Crystal  Case  Theory  Remark  Result
an O vacancy with added 2 H near the interface of Al2O3 on GaN(0001)  2.7 Å into the amorphous Al2O3 from interface 1, the Ga face, (0001), of GaN against Al2O3  r2SCAN  one site in one model; includes a wider rearrangement of the stack; a lower structure may be missing; not checked against measurements  passivation reaction energy (negative if exothermic) exchanging atoms with H2 molecules (Fermi level at mid-gap of GaN) 1.29 eV
H-decorated B_Si near the interface of a HfO2/SiO2 stack on Si0.75Ge0.25(001) strained to the Si lattice  0.0 Å into the Si0.75Ge0.25 from interface 1, its upper (001) face against SiO2  r2SCAN  one site in one model; not checked against measurements  passivation reaction energy (negative if exothermic) exchanging atoms with H2 molecules (Fermi level at mid-gap of Si0.75Ge0.25) -0.69 eV
model 2 of the SiO2/Si(001) interface  Si dangling bond (backed by three Si, a centre of the Pb family) with added H near the interface, distance from interface 1 into the Si: 1.1 Å  r2SCAN  one site in one model; a lower structure may be missing; the same calculation in HSE06 missed its lab check  passivation reaction energy (negative if exothermic) exchanging atoms with H2 molecules (Fermi level at mid-gap of Si) -1.02 eV
N replacing one Si atom near the interface of the Si4O5N2/Si(001) stack after H addition  distance from interface 1 into the Si: 7.3 Å  HSE06  one site in one model; the passivant doesn't stay bonded at the defect; not checked against measurements  passivation reaction energy (negative if exothermic) exchanging atoms with H2 molecules (Fermi level at mid-gap of Si) -0.62 eV
O on N's site with added H near the interface of pseudomorphic Al0.25Ga0.75N on GaN(0001)  3.4 Å into the Al0.25Ga0.75N from interface 1, the Ga face, (0001), of GaN against Al0.25Ga0.75N  r2SCAN  one site in one model; its depth differs with its charge; not checked against measurements  passivation reaction energy (negative if exothermic) exchanging atoms with H2 molecules (Fermi level at mid-gap of GaN) 1.30 eV
a Si vacancy with added 3 H near the interface of HfO2 on Si(001)  3.1 Å into the Si from interface 1, the upper (001) face of Si against HfO2  HSE06  one site in one model; includes a wider rearrangement of the stack; its rebonding leaves an atom further out short of a bond; not checked against measurements  passivation reaction energy (negative if exothermic) exchanging atoms with H2 molecules (Fermi level at mid-gap of Si) -1.31 eV
S on N's site with added H near the interface of SiO2 on the polar faces of GaN  3.9 Å into the GaN from its (0001) gallium-face interface with SiO2 (interface 1)  HSE06  one site in one model; not checked against measurements  passivation reaction energy (negative if exothermic) exchanging atoms with H2 molecules (Fermi level at mid-gap of GaN) 0.97 eV
nitrogen substituting for oxygen together with added hydrogen near the amorphous HfO2/amorphous InGa3Zn2O8 interface  at a depth of 0.6 Å in amorphous InGa3Zn2O8 from interface 1  HSE06  one site in one model; includes a wider rearrangement of the stack; an unsure charge correction; the passivant doesn't stay bonded at the defect; not checked against measurements  passivation reaction energy (negative if exothermic) exchanging atoms with H2 molecules (Fermi level at mid-gap of amorphous InGa3Zn2O8) -1.79 eV